DFT results

| crystal | symmetry | system | theory | result |
|---|---|---|---|---|
| cubic thulium iridium germanide (Tm3Ir4Ge13) | Pm-3n, No. 223 | 193Ir Mössbauer spectroscopy | r2SCAN | δ(Ir) relative to metallic Ir -0.04 mm/s |
| orthorhombic intermetallic Mg5IrAu2 | Pbam, No. 55 | 193Ir Mössbauer spectroscopy | r2SCAN | δ(Ir) relative to metallic Ir 0.24 mm/s |
| tetragonal intermetallic VRh6Ir | P4/mmm, No. 123 | 193Ir Mössbauer spectroscopy | r2SCAN | δ(Ir) relative to metallic Ir 0.72 mm/s |
| tetragonal cerium iridium silicide (CeIrSi3) | I4mm, No. 107 | 193Ir Mössbauer spectroscopy | r2SCAN | δ(Ir) relative to metallic Ir 0.70 mm/s |
| La6IrIn2 | P-62m | 193Ir Mössbauer spectrum | r2SCAN | δ(Ir) relative to metallic Ir 2.59 mm/s |
| monoclinic lanthanum iridium silicide (La2IrSi2) | C2/m, No. 12 | 193Ir Mössbauer spectroscopy | r2SCAN | δ(Ir) relative to metallic Ir 1.07 mm/s |
| rhombohedral intermetallic Sc4IrPd2Sn | R-3m, No. 166 | 193Ir Mössbauer spectroscopy | r2SCAN | δ(Ir) relative to metallic Ir 2.28 mm/s |
| tetragonal iridium copper boride (Ir2CuB2) | I4/mmm, No. 139 | 193Ir Mössbauer spectroscopy | r2SCAN | δ(Ir) relative to metallic Ir 0.17 mm/s |
| tetragonal intermetallic Mg3HfIr4 | P4/mmm, No. 123 | 193Ir Mössbauer spectroscopy | r2SCAN | δ(Ir) relative to metallic Ir 0.14 mm/s |
| cubic intermetallic TiCo4Ir | F-43m, No. 216 | 193Ir Mössbauer spectroscopy | r2SCAN | δ(Ir) relative to metallic Ir 0.34 mm/s; Ir Mössbauer ΔE_Q 0.00 mm/s |
| Sr2RhIrSn4 | Amm2 | 193Ir Mössbauer spectrum | r2SCAN | δ(Ir) relative to metallic Ir -0.25 mm/s |
| cubic intermetallic ZrRhIrZn | F-43m, No. 216 | 193Ir Mössbauer spectroscopy | r2SCAN | δ(Ir) relative to metallic Ir 0.16 mm/s; Ir Mössbauer ΔE_Q 0.00 mm/s |
| orthorhombic intermetallic Nb14IrGa | Cmmm, No. 65 | 193Ir Mössbauer spectroscopy | r2SCAN | δ(Ir) relative to metallic Ir 1.70 mm/s |
| orthorhombic intermetallic Ni3IrZn4 | Pmmm, No. 47 | 193Ir Mössbauer spectroscopy | r2SCAN | δ(Ir) relative to metallic Ir -0.88 mm/s |
| Ti2Mn2Ir2GaAl | C222 | 193Ir Mössbauer spectrum | r2SCAN | δ(Ir) relative to metallic Ir 0.83 mm/s |
| orthorhombic intermetallic ScIrGa | Pnma, No. 62 | 193Ir Mössbauer spectroscopy | r2SCAN | δ(Ir) relative to metallic Ir 1.36 mm/s |
| rhombohedral intermetallic Hf4Co3Ir | R-3m, No. 166 | 193Ir Mössbauer spectroscopy | r2SCAN | δ(Ir) relative to metallic Ir 2.02 mm/s |
| tetragonal strontium nickel iridium antimonide (Sr2Ni3IrSb4) | P-4m2, No. 115 | 193Ir Mössbauer spectroscopy | r2SCAN | δ(Ir) relative to metallic Ir -0.65 mm/s |
| IrPt2Zn8 | Immm | 193Ir Mössbauer spectrum | r2SCAN | δ(Ir) relative to metallic Ir -0.65 mm/s |
| orthorhombic intermetallic Sr2RhIrAl4 | Amm2, No. 38 | 193Ir Mössbauer spectroscopy | r2SCAN | δ(Ir) relative to metallic Ir 1.20 mm/s |
| tetragonal intermetallic Hf2ZrIr | P4/mmm, No. 123 | 193Ir Mössbauer spectroscopy | r2SCAN | δ(Ir) relative to metallic Ir 1.56 mm/s |
| Li3IrF7 | Cm | 193Ir Mössbauer spectrum | r2SCAN | δ(Ir) relative to metallic Ir -1.72 mm/s |
| Sr6IrZn | C2/m | 193Ir Mössbauer spectrum | r2SCAN+rVV10 | δ(Ir) relative to metallic Ir 2.99 mm/s |
| tetragonal intermetallic TaNiIrGa | I-4m2, No. 119 | 193Ir Mössbauer spectroscopy | r2SCAN | δ(Ir) relative to metallic Ir 0.88 mm/s |